1. HgPbCl$_{6}$ in R-3: optB88-vdW compression modulus 29 GPa
2. SrAgO$_{2}$ in P4/mmm, under uniaxial strain of +1.6% in the [001] direction, other dimensions fixed: r2SCAN meta-GGA (remark: without LO-TO splitting) top zone-centre optical mode 561 1/cm
3. RuPtO$_{4}$ in Cmmm, under 4 GPa pressure: optPBE-vdW calculated electronic band gap 0.00 eV
4. NbV2Ga3 in C2/m: HSE06 hybrid DFT average volume per atom 14.6 Å³ per atom